Calculated properties

Within r²SCAN, an O atom (bonded to 2 Ga and 1 Zn; 2.71 Å from the defect) at interstitial H (charge -1; as H on metal; nearest metals Ga at 1.9 Å, In at 1.9 Å, Ga at 3.2 Å, Ga at 3.2 Å and Ga at 3.4 Å) in InGaZnO4 (amorphous) (remark: such values missed their lab check; a learned potential made the glass; usually not the lowest form at this charge; includes a lasting rearrangement of the glass) is found to have an oxygen-17 quadrupolar coupling C_Q of 5.09 MHz and a η_Q of 0.52.